Zn2Hg2S3Se (R3m) was studied in Stillinger-Weber (force field), where its cell volume per atom equals 23.1 Å^3/atom.
BiSbTe3 (P3m1) (uniaxially strained by +4.5% along [11-20]) was studied in MACE-MPA-0+D3(BJ) (machine-learned potential), where its cell volume per atom equals 33.0 Å^3/atom.